Simulation summary

Formula  Case  Functional  Remark  Result
one Cu atom replacing one Si atom 0.5 Å under the Si-terminated (112) face of WSi2 in its tetragonal form  -  rev-vdW-DF2  this method missed its lab check on pure metals  substitution energy (Cu taken from solid Cu, Si returned to solid Si) 0.27 eV; segregation energy (from the like site 4.4 Å deep, negative if this site is favored) -1.26 eV
substitutional Pt at a lattice site 2.3 Å below the stepped Mo(321) surface  -  RPBE on rescaled rev-vdW-DF2 geometries  the same calculation in rev-vdW-DF2 missed its lab check on pure metals  substitution energy (Pt taken from solid Pt, Mo returned to solid Mo) 0.70 eV; segregation energy (from the like site 4.0 Å deep, negative if this site is favored) 0.40 eV
substitutional Sc at the Ni site 2.1 Å below the Al/Ni-terminated NiAl(110) surface  -  rev-vdW-DF2  this method missed its lab check on pure metals  substitution energy (Sc taken from solid Sc, Ni returned to ferromagnetic solid Ni) 1.40 eV; segregation energy (from the like site 4.2 Å deep, negative if this site is favored) -0.48 eV
MnP-type RhSi(011) slab in which one Rh atom 3.3 Å below the Si-terminated surface is replaced by Ru  unit cell with b < a < c  r2SCAN+rVV10 on rescaled rev-vdW-DF2 geometries  the same calculation in rev-vdW-DF2 missed its lab check on pure metals  substitution energy (Ru taken from solid Ru, Rh returned to solid Rh) 0.60 eV
Ge in place of one Cu atom 3.5 Å below the Al-terminated θ-CuAl2(001) surface  -  RPBE on rescaled rev-vdW-DF2 geometries  the same calculation in rev-vdW-DF2 missed its lab check on pure metals  substitution energy (Ge taken from solid Ge, Cu returned to solid Cu) 1.23 eV
Ru(10-10) slab with a single Sb-for-Ru substitution at 4.6 Å depth  -  RPBE on rescaled rev-vdW-DF2 geometries  the same calculation in rev-vdW-DF2 missed its lab check on pure metals  substitution energy (Sb taken from gaseous SbH3 minus 3/2 H2, Ru returned to solid Ru) -0.03 eV
substitutional S at a lattice site 0.7 Å below the stepped Ir(211) surface  sulfur relaxes away from the ideal site  rev-vdW-DF2  this method missed its lab check on pure metals; metastable, as the impurity lies lower away from the site  substitution energy (S taken from gaseous H2S minus H2, Ir returned to solid Ir) -0.33 eV; segregation energy (from the like site 4.6 Å deep, negative if this site is favored) -2.73 eV
Nb(110) slab with a single Ag-for-Nb substitution at 4.6 Å depth  -  rev-vdW-DF2  this method missed its lab check on pure metals  substitution energy (Ag taken from solid Ag, Nb returned to solid Nb) 0.47 eV